Simulation summary

We ran PBEsol on r2SCAN geometries on a single interstitial Y atom in a-Ti₃₅Al₁₅N₅₀ (largest interstitial voids as initial sites, relaxed, arithmetic mean over sites) (remark: the same calculation in r2SCAN missed its lab check; a learned potential made the glass; the glass settled further at some sites; other atoms move most in some hops; single hops understate the barrier to diffusion) and found that its barrier of the easiest single hop is 1.92 eV and its solution energy at the easiest hop's saddle (against bulk Y) is 0.24 eV.
When a single interstitial Re atom in a-Ni₅₅W₄₅ (largest interstitial voids as initial sites, relaxed, arithmetic mean over sites) is calculated with RPBE on r2SCAN geometries (remark: the same calculation in r2SCAN missed its lab check; a learned potential made the glass; other atoms move most in some hops; single hops understate the barrier to diffusion), the barrier of the easiest single hop is 2.39 eV.
When a single interstitial P atom in a-TaC (largest interstitial voids as initial sites, relaxed, arithmetic mean over sites) is calculated with PBEsol on r2SCAN geometries (remark: the same calculation in r2SCAN missed its lab check; a learned potential made the glass; the glass settled further at some sites; single hops understate the barrier to diffusion), the barrier of the easiest single hop is 1.51 eV and the solution energy at the easiest hop's saddle (against bulk P) is 1.16 eV.
We ran r2SCAN on a single interstitial Be atom in a-Ru₇₂B₂₈ (largest interstitial voids as initial sites, relaxed, arithmetic mean over sites) (remark: this method missed its lab check; a learned potential made the glass; single hops understate the barrier to diffusion) and found that its barrier of the easiest single hop is 1.25 eV.
When an extra Be atom in amorphous Ti42Si8N50 (relaxed from the largest voids, mean over sites) is calculated with RPBE on r2SCAN geometries (remark: the same calculation in r2SCAN missed its lab check; a learned potential made the glass; single hops understate the barrier to diffusion), the barrier of the easiest single hop is 0.93 eV and the solution energy at the easiest hop's saddle (against bulk Be) is 0.49 eV.
When an extra Ta atom in amorphous Ni50Zr50 (relaxed from the largest voids, mean over sites) is calculated with RPBE on r2SCAN geometries (remark: the same calculation in r2SCAN missed its lab check; a learned potential made the glass; single hops understate the barrier to diffusion), the barrier of the easiest single hop is 1.22 eV.
We ran r2SCAN on a single interstitial Mg atom in a-W₅₀Si₂₀N₃₀ (largest interstitial voids as initial sites, relaxed, arithmetic mean over sites) (remark: this method missed its lab check; a learned potential made the glass; the glass settled further at some sites; other atoms move most in some hops; some hops don't start from their lowest state; single hops understate the barrier to diffusion) and found that its barrier of the easiest single hop is 1.98 eV and its solution energy at the easiest hop's saddle (against bulk Mg) is 1.67 eV.
When a single interstitial P atom in a-Ru₄₆W₂₈N₂₆ (largest interstitial voids as initial sites, relaxed, arithmetic mean over sites) is calculated with PBEsol on r2SCAN geometries (remark: the same calculation in r2SCAN missed its lab check; a learned potential made the glass; the glass settled further at some sites; single hops understate the barrier to diffusion), the barrier of the easiest single hop is 0.89 eV and the solution energy at the easiest hop's saddle (against bulk P) is 0.01 eV.
We ran PBEsol on r2SCAN geometries on a single interstitial Be atom in a-TiSi (largest interstitial voids as initial sites, relaxed, arithmetic mean over sites) (remark: the same calculation in r2SCAN missed its lab check; a learned potential made the glass; some hops end in hardly any well; single hops understate the barrier to diffusion) and found that its barrier of the easiest single hop is 0.97 eV and its solution energy at the easiest hop's saddle (against bulk Be) is 0.99 eV.
When a single interstitial Ta atom in a-Ni₅₀Ta₅₀ (largest interstitial voids as initial sites, relaxed, arithmetic mean over sites) is calculated with RPBE on r2SCAN geometries (remark: the same calculation in r2SCAN missed its lab check; a learned potential made the glass; some hops don't start from their lowest state; single hops understate the barrier to diffusion), the barrier of the easiest single hop is 1.04 eV.
When a single interstitial Be atom in a-W₂C (largest interstitial voids as initial sites, relaxed, arithmetic mean over sites) is calculated with PBEsol on r2SCAN geometries (remark: the same calculation in r2SCAN missed its lab check; a learned potential made the glass; the glass settled further at some sites; single hops understate the barrier to diffusion), the barrier of the easiest single hop is 1.54 eV and the solution energy at the easiest hop's saddle (against bulk Be) is 1.09 eV.
We ran PBEsol on r2SCAN geometries on a single interstitial Y atom in a-TaC (largest interstitial voids as initial sites, relaxed, arithmetic mean over sites) (remark: the same calculation in r2SCAN missed its lab check; a learned potential made the glass; the glass settled further at some sites; other atoms move most in some hops; single hops understate the barrier to diffusion) and found that its barrier of the easiest single hop is 2.67 eV.
When a single interstitial Zn atom in a-Ta₃₉Al₁₄N₄₇ (largest interstitial voids as initial sites, relaxed, arithmetic mean over sites) is calculated with PBEsol on r2SCAN geometries (remark: the same calculation in r2SCAN missed its lab check; a learned potential made the glass; other atoms move most in some hops; the glass settled further at some sites; single hops understate the barrier to diffusion), the barrier of the easiest single hop is 1.14 eV and the solution energy at the easiest hop's saddle (against bulk Zn) is 2.77 eV.
We ran r2SCAN on a single interstitial Zr atom in a-Ni₆₀Nb₄₀ (largest interstitial voids as initial sites, relaxed, arithmetic mean over sites) (remark: this method missed its lab check; a learned potential made the glass; other atoms move most in some hops; single hops understate the barrier to diffusion) and found that its barrier of the easiest single hop is 1.55 eV.
When a single interstitial Be atom in a-TaB₂ (largest interstitial voids as initial sites, relaxed, arithmetic mean over sites) is calculated with PBEsol on r2SCAN geometries (remark: the same calculation in r2SCAN missed its lab check; a learned potential made the glass; some hops don't start from their lowest state; other atoms move most in some hops; single hops understate the barrier to diffusion), the barrier of the easiest single hop is 1.42 eV and the solution energy at the easiest hop's saddle (against bulk Be) is 1.13 eV.
When a single interstitial In atom in a-Ru₇₀Ta₃₀ (largest interstitial voids as initial sites, relaxed, arithmetic mean over sites) is calculated with r2SCAN (remark: this method missed its lab check; a learned potential made the glass; other atoms move most in some hops; single hops understate the barrier to diffusion), the barrier of the easiest single hop is 1.83 eV.